1. Pb3WO6 [Fm-3m]: DFT (r2SCAN) average electron effective mass 0.40 mₑ
2. C10H8Br2Cl2As2Pt [P-1]: rVV10 average electron effective mass 0.78 mₑ
3. monoclinic C6HF5O [Cc, no. 9], uniaxial strain ε = -2% along [100]: HSE06+D3(BJ) (remark: doubtful: the cell isn't fully relaxed) average electron effective mass 0.64 mₑ
4. Na2SrSe2 [P-3m1], -2% biaxial strain in the (11-20) plane: mTASK (remark: doubtful) average electron effective mass 0.67 mₑ
5. monoclinic Sn3Si3N8 [C2, no. 5], uniaxial strain ε = +1% along [001]: DFT (r2SCAN) average electron effective mass 0.27 mₑ
6. BeMnO2 [I-42d]: DFT (r2SCAN) (remark: not the ground state) average electron effective mass 0.38 mₑ
7. trigonal Al2LuYO6 [P-3m1, no. 164], +2% uniaxial deformation along [1-100], cell otherwise fixed: DFT-PBEsol average electron effective mass 0.37 mₑ
8. O1-NiO2 [P-3m1], +1.6% uniaxial strain along [1-100], other dimensions held: optB88-vdW (remark: doubtful: it relaxed to a cell whose proportions differ from the given one's by over 8%) average electron effective mass 0.78 mₑ
9. tetragonal Ga2Sc2Y3N7 [I4/mmm, no. 139]: DFT (r2SCAN) average electron effective mass 0.25 mₑ
10. triclinic C14H12N2O4 [P-1, no. 2], ε_biax = +0.8% in the (001) plane: rVV10 (remark: doubtful) average electron effective mass 3.11 mₑ
11. BiCrCl6 [C2]: rVV10 average electron effective mass 1.93 mₑ
12. triclinic AuMgF5 [P-1, no. 2]: DFT (r2SCAN) (remark: doubtful) average electron effective mass 3.80 mₑ
13. monoclinic Ge4SSe3 [Pm, no. 6], uniaxial strain ε = -1% along [010]: rev-vdW-DF2 average electron effective mass 0.25 mₑ
14. monoclinic L-histidine (C6H9N3O2): HSE06+D3(BJ) average electron effective mass 3.48 mₑ
15. tetragonal Be4CsAs3 [P4/mmm, no. 123], uniaxial strain ε = -3% along [001]: DFT-PBEsol (remark: doubtful) average electron effective mass 0.34 mₑ
16. trigonal BiNa3As6Se12 [P-3, no. 147]: DFT (r2SCAN) average electron effective mass 0.30 mₑ
17. orthorhombic Al5Sb3Se3 [Pmm2, no. 25], +2.4% uniaxial deformation along [010], cell otherwise fixed: r²SCAN+D4 average electron effective mass 0.23 mₑ
18. trigonal Ac2S2Te [P-3m1, no. 164]: SOGGA (remark: doubtful) average electron effective mass 0.45 mₑ
19. orthorhombic TiCu2BaS4 [I222, no. 23]: hybrid DFT (HSE06) average electron effective mass 1.05 mₑ
20. trigonal Se [P3121], +3% shear strain between [11-20] and [0001]: rev-vdW-DF2 (remark: doubtful: it relaxed to a cell whose proportions differ from the given one's by over 8%) average electron effective mass 0.10 mₑ
21. Ag3PS4 [Pmn21], +6.75% shear strain between [001] and [010]: DFT (r2SCAN) average electron effective mass 0.24 mₑ
22. monoclinic XeC2O4F2 [C2/m, no. 12], pressurized to 1.5 GPa: r²SCAN+D3(BJ) average electron effective mass 1.85 mₑ
23. Ba2SrLu4O9 [R32], at 15 GPa: DFT-PBEsol (remark: doubtful) average electron effective mass 0.54 mₑ
24. trigonal Zn3HgS4 [P3m1, no. 156], ε_biax = +1% in the (0001) plane: DFT-PBEsol average electron effective mass 0.12 mₑ